First-principles data

DFT-r2SCAN run on Mo grain-boundary diffusion in the (101̄3)[12̄10] symmetric tilt GB of HCP Ru (remark: this method missed its lab check) finished: excess energy of Mo on a substitutional site over the most favorable Mo configuration there = 0.00 eV, energy difference between the substitutional Mo–vacancy pair on Ru sites and the most stable state of Mo there = 2.00 eV